r²SCAN predicts that monoclinic Gd2MgRhO6 (space group P2_1/c) has a formation energy of -2.76 eV/atom.
r²SCAN predicts that orthorhombic Ti2MnRh3 (space group Cmmm) has a log moment slope with log volume of 0.53 and a hydrostatic bulk modulus of 196 GPa.
r²SCAN gives Sc3Mg3Rh2 (space group P-62m) a mean Bader basin volume (Sc) of 12.7 Å³, a mean Bader basin volume (Mg) of 14.6 Å³ and a mean Bader basin volume (Rh) of 38.2 Å³.
r²SCAN+U+rVV10 predicts that monoclinic HgFe2Br8 (space group C2/m) has an electron density of states mass of 8.5 m_e, an effective density of conduction states at 300 K of 6.2e+20 per cm³, a distance to the next conduction band of its spin of 0.11 eV, a hole mass of 3.4 m_e, a hole density of states mass of 3.0 m_e and an effective density of valence states at 300 K of 1.3e+20 per cm³.
r²SCAN+rVV10 gives monoclinic RbNpCl5 (space group C2/c) a formation energy of -2.24 eV/atom.
r²SCAN gives monoclinic Sc3Mg2Zn2 (space group C2/m) a width of hyperbolic range of 0.00 eV and a mean interband ε2 from 800 to 2500 nm of 32.
r²SCAN+rVV10 gives rhombohedral PaHIBr (space group R3m) a formation energy of -1.11 eV/atom.
r²SCAN predicts that orthorhombic SrCaPd2Sn4 (space group Amm2) has a resistivity times mean free path along worst axis of 20.8 ×10⁻¹⁶ Ω m².